When KNaUF6 [P-3, No. 147] is calculated with r2SCAN+U shifted to the HSE06 gap, the ordinary-ray index of refraction at a wavelength of 589 nm is 1.52 and the refractive index for 589 nm light polarised parallel to the c-axis is 1.54.

We ran r2SCAN+U+rVV10 shifted to the HSE06 gap on RbZnCrCl6 [P312, No. 149] and found that its ordinary-ray index of refraction at a wavelength of 589 nm is 1.79 and its refractive index for 589 nm light polarised parallel to the c-axis is 1.76.

When GdTmCl6 [C2] is calculated with r2SCAN+rVV10 shifted to the HSE06 gap, the RI (λ = 589 nm, ⊥ ab plane) is 1.70, the na(589 nm) is 1.73 and the RI at 589 nm (along b) is 1.73.

We ran r2SCAN shifted to the HSE06 gap on Tl2Ni3PtS6 [P-3m1, No. 164] and found that its ordinary-ray index of refraction at a wavelength of 589 nm is 4.66 and its refractive index for 589 nm light polarised parallel to the c-axis is 4.35.

We ran r2SCAN shifted to the HSE06 gap on Cd2Si(P2O7)2 [C2/c] and found that its principal index of refraction at λ = 589 nm with vibration direction 18° from c is 1.60, its n (λ = 589 nm, E at 32° to a) is 1.62 and its RI at 589 nm (along b) is 1.63.

We ran r2SCAN+U shifted to the HSE06 gap on CaMg2VF8 [Cmmm, No. 65] and found that its na(589 nm) is 1.43, its RI at 589 nm (along b) is 1.44 and its refractive index for 589 nm light polarised parallel to the c-axis is 1.47.

When Tl2CuPaSe4 [P2/m, No. 10] is calculated with r2SCAN+rVV10 shifted to the HSE06 gap, the refractive index at 589 nm nearly normal to the bc plane is 3.37, the RI at 589 nm (along b) is 3.17 and the principal index of refraction at λ = 589 nm with vibration direction 6° from c is 3.58.

When CsTl2AcCl6 [R3] is calculated with r2SCAN+rVV10 shifted to the HSE06 gap, the ordinary-ray index of refraction at a wavelength of 589 nm is 1.82 and the refractive index for 589 nm light polarised parallel to the c-axis is 1.80.

When Am3NbO6 [P21/c, No. 14] is calculated with r2SCAN shifted to the HSE06 gap, the RI at 589 nm (along b) is 2.73, the RI (λ = 589 nm, ⊥ ab plane) is 3.04 and the na(589 nm) is 3.35.

When TlBiBr4 [C2/c, No. 15] is calculated with r2SCAN shifted to the HSE06 gap+SOC, the refractive index at 589 nm for light polarized nearly perpendicular to the ab plane is 2.41, the n (λ = 589 nm, E at 6° to a) is 2.45 and the RI at 589 nm (along b) is 2.56.

We ran r2SCAN+rVV10 shifted to the HSE06 gap on C4H5N9Zn [P21/c] and found that its principal index of refraction at λ = 589 nm with vibration direction 9° from c is 1.65, its RI at 589 nm (along b) is 1.69 and its refractive index at 589 nm nearly normal to the bc plane is 1.71.

When aluminum monotelluride [R3m, No. 160] is calculated with r2SCAN+rVV10 shifted to the HSE06 gap, the ordinary-ray index of refraction at a wavelength of 589 nm is 3.11 and the refractive index for 589 nm light polarised parallel to the c-axis is 2.92.

When Rb2GeCl4F2 [C2/m] is calculated with r2SCAN+rVV10 shifted to the HSE06 gap, the refractive index at 589 nm nearly normal to the bc plane is 1.60, the principal index of refraction at λ = 589 nm with vibration direction 7° from c is 1.68 and the RI at 589 nm (along b) is 1.68.

When Ba3(BO3)As [P63/mmc, No. 194] is calculated with r2SCAN shifted to the HSE06 gap, the ordinary-ray index of refraction at a wavelength of 589 nm is 2.42 and the refractive index for 589 nm light polarised parallel to the c-axis is 2.43.

We ran r2SCAN shifted to the HSE06 gap on Y3Si3O10F [P21/c, No. 14] and found that its RI at 589 nm (along b) is 1.71, its n (λ = 589 nm, E at 5° to a) is 1.73 and its refractive index at 589 nm for light polarized nearly perpendicular to the ab plane is 1.74.

When Sr3BiP [Pnma, No. 62] is calculated with r2SCAN+rVV10 shifted to the HSE06 gap, the na(589 nm) is 3.85, the RI at 589 nm (along b) is 3.70 and the refractive index for 589 nm light polarised parallel to the c-axis is 3.68.

When YCrPaO6 [P312, No. 149] is calculated with r2SCAN shifted to the HSE06 gap, the ordinary-ray index of refraction at a wavelength of 589 nm is 3.75 and the refractive index for 589 nm light polarised parallel to the c-axis is 2.55.

We ran r2SCAN shifted to the HSE06 gap on K2Ag2US4 [C2/m] and found that its n (λ = 589 nm, E at 8° to a) is 2.19, its refractive index at 589 nm for light polarized nearly perpendicular to the ab plane is 2.38 and its RI at 589 nm (along b) is 2.44.

When La2Pd2O5 [P42/m, No. 84] is calculated with r2SCAN shifted to the HSE06 gap, the ordinary-ray index of refraction at a wavelength of 589 nm is 2.45 and the refractive index for 589 nm light polarised parallel to the c-axis is 2.74.

When Ag2CuCl2F [Cmc21] is calculated with r2SCAN+rVV10 shifted to the HSE06 gap, the na(589 nm) is 2.34, the RI at 589 nm (along b) is 2.56 and the refractive index for 589 nm light polarised parallel to the c-axis is 2.31.

When RhSiTe3 [R-3] is calculated with r2SCAN+rVV10 shifted to the HSE06 gap, the ordinary-ray index of refraction at a wavelength of 589 nm is 4.68 and the refractive index for 589 nm light polarised parallel to the c-axis is 3.38.

We ran r2SCAN shifted to the HSE06 gap+SOC on Bi2PoO4Se [P4/mmm, No. 123] and found that its ordinary-ray index of refraction at a wavelength of 589 nm is 4.17 and its refractive index for 589 nm light polarised parallel to the c-axis is 3.80.

We ran r2SCAN shifted to the HSE06 gap on CdIrTeO6 [P-31c, No. 163] and found that its ordinary-ray index of refraction at a wavelength of 589 nm is 1.85 and its refractive index for 589 nm light polarised parallel to the c-axis is 1.71.

We ran r2SCAN shifted to the HSE06 gap on Sr3RhAmO6 [R-3c, No. 167] and found that its ordinary-ray index of refraction at a wavelength of 589 nm is 2.03 and its refractive index for 589 nm light polarised parallel to the c-axis is 2.21.

We ran r2SCAN+rVV10 shifted to the HSE06 gap on PtSnS4 [P2/m] and found that its refractive index at 589 nm for light polarized nearly perpendicular to the ab plane is 3.39, its n (λ = 589 nm, E at 4° to a) is 3.61 and its RI at 589 nm (along b) is 3.82.

When TlBa2LaCu2O7 [Pmm2, No. 25] is calculated with r2SCAN shifted to the HSE06 gap, the na(589 nm) is 2.65, the RI at 589 nm (along b) is 2.32 and the refractive index for 589 nm light polarised parallel to the c-axis is 2.65.

We ran r2SCAN+U+rVV10 shifted to the HSE06 gap on TlTiVCl6 [C2/c, No. 15] and found that its principal index of refraction at λ = 589 nm with vibration direction 12° from c is 1.95, its RI at 589 nm (along b) is 1.96 and its n (λ = 589 nm, E at 12° to a) is 2.06.

In experiments on ZrO2 (phase not stated), the refractive index is 2.05 and the refractive index is 2.16 (at 589.3 nm, average over directions). We ran r2SCAN shifted to the HSE06 gap on zirconia [C2/m, No. 12] and found that its index of refraction for 589 nm light polarized perpendicular to the bc-plane is 1.92, its refractive index for 589 nm light polarised parallel to the c-axis is 1.98 and its RI at 589 nm (along b) is 2.00.

When Ta2WO6 [P42/mnm, No. 136] is calculated with r2SCAN+U shifted to the HSE06 gap, the ordinary-ray index of refraction at a wavelength of 589 nm is 3.06 and the refractive index for 589 nm light polarised parallel to the c-axis is 5.30.

When Y7PtBr12 [R-3, No. 148] is calculated with r2SCAN+rVV10 shifted to the HSE06 gap, the ordinary-ray index of refraction at a wavelength of 589 nm is 2.87 and the refractive index for 589 nm light polarised parallel to the c-axis is 1.79.

We ran r2SCAN+U shifted to the HSE06 gap on MgMn2(PO4)2 [P-1, No. 2] and found that its n (λ = 589 nm, E at 30° to a) is 1.66, its principal index of refraction at λ = 589 nm with vibration direction 17° from c is 1.66 and its principal refractive index at 589 nm (13° from b) is 1.67.

When MnZrS3 [P21/m, No. 11] is calculated with r2SCAN shifted to the HSE06 gap, the n (λ = 589 nm, E at 35° to a) is 3.53, the principal index of refraction at λ = 589 nm with vibration direction 29° from c is 3.69 and the RI at 589 nm (along b) is 3.71.